First-principles data

r2SCAN+U run on LaBiNiGeO6 (#146) finished: largest atomic moment = 1.70 μB, magnetisation = 0.00 T, lead of parallel spins over the best other order = -7 meV per magnetic atom
HSE06 run on SbSi3N3 (#186) finished: energy of formation = -0.52 eV/atom
r2SCAN+rVV10 run on Cu3TaTe4 (copper tantalum telluride) (#156) finished: volume = 23.7 Å³/atom
r2SCAN+rVV10 run on CsAsSeS5 (#31) finished: bulk modulus = 12 GPa
r2SCAN run on Hf8Zr8C12F9 (#164) finished: bulk modulus = 122 GPa
HSE06 run on MgIn6Ti(BO3)8 (#148) finished: theoretical band gap with spin-orbit coupling = 4.15 eV
r2SCAN run on CuTa2Se4 (Pmn21) finished: energy of formation = -0.80 eV/atom
r2SCAN run on CrVO4-type InPO4 finished: binding energy of a hydrogen-like donor = 107.26 meV, orbital radius of a hydrogen-like donor = 8.4 Å, static permittivity that screens a point charge = 8.3
r2SCAN run on ScZr2C2N (#164) finished: energy of formation = -1.25 eV/atom
HSE06 run on Li2Ba3Cu2MgGe2SiS12 (#1) finished: theoretical least direct gap = 3.39 eV
r2SCAN run on Na3LuF6 (sodium lutetium fluoride) (#206) finished: density = 4.08 g/cm³, energy above competing phases = 34 meV/atom, cohesive energy = 4.80 eV/atom
RPBE run on V-Co-Ni-Cu compound V4CoNi3Cu4 (#99), (001) surface finished: adsorption energy of H by RPBE = -0.05 eV, adsorption energy of S by RPBE = -1.65 eV, adsorption energy of H less that of S by RPBE = 1.60 eV
r2SCAN run on Cu2CdGe4S10 (#122), (107) surface (remark: perhaps lowered by a distortion) finished: surface energy = 0.56 J/m2
r2SCAN run on Ti4Tl2C3 (titanium thallium carbide) (#164) finished: net moment = 0.00 μB/atom
r2SCAN run on Y5Ru2Sb (I4/mcm) finished: shear modulus = 25 GPa, Young's modulus = 66 GPa
r2SCAN run on ThHf2O6 (C2/m) finished: net moment = 0.00 μB/atom
r2SCAN run on NiCu31Ge4 (nickel copper germanide) (#6) finished: theoretical band gap = 0.00 eV
r2SCAN run on TbNi2P (Pnma), (101) surface, no spin finished: surface energy = 1.37 J/m2
r2SCAN run on LaSi2 (lanthanum silicide) (#131), (113) surface finished: surface energy = 0.80 J/m2
r2SCAN run on LiDyOF2 (Cmcm) finished: density = 6.40 g/cm³, energy above competing phases = 60 meV/atom
r2SCAN+rVV10 run on RbKCuVTe4 (P2/c), neutral Cu vacancy, Cu-rich finished: defect formation energy = 0.90 eV
r2SCAN run on Ca2GeO4 (#55), (111) surface finished: surface energy = 0.75 J/m2
HSE06, as a correction to r2SCAN+rVV10 run on ZrW2O8 (P-1), (001) surface finished: ionisation energy by HSE06 = 9.90 eV, electron affinity by HSE06 = 6.93 eV
r2SCAN run on SmWN3 (samarium tungsten nitride) (#33) (remark: 4f levels left out) finished: theoretical band gap = 1.38 eV
r2SCAN run on ordered Mg0.5Hg0.5O (#166) finished: density = 8.00 g/cm³, energy above competing phases = -2 meV/atom, cohesive energy = 3.65 eV/atom
r2SCAN+D4 run on Li3Ag15SbBr17 (#157) finished: energy of formation = -0.51 eV/atom
r2SCAN run on Ni3GaAlSi4 (nickel gallium aluminum silicide) (#44) finished: bulk modulus = 160 GPa
r2SCAN+rVV10 run on 2H-AuAlO2 (P63/mmc) finished: theoretical band gap = 0.99 eV
r2SCAN run on Be8Ge8BiP15 (P1), (-221) surface (remark: may be polar) finished: surface energy = 1.14 J/m2
r2SCAN run on Sr4In2N (strontium indium nitride) (#141) finished: density = 4.69 g/cm³, energy above competing phases = -24 meV/atom, cohesive energy = 3.04 eV/atom, states at Fermi level = 0.42 per eV per atom; vs experiment: density 4.69 g/cm³ (tetragonal, calculated from X-ray cell)
r2SCAN run on Be2AlCN (P63cm), (11-20) surface finished: ionization energy = 4.56 eV
r2SCAN, against HSE06's band edges run on Cu2AlBTe4 (#82), interstitial hydrogen atom (H_i) finished: defect's donor level, below the conduction-band bottom = 1.74 eV, defect's acceptor level, above the valence-band top = 0.18 eV, defect's deepest level, from the nearer band edge = 0.18 eV, formation energy of interstitial H⁺ at the valence-band top = 1.42 eV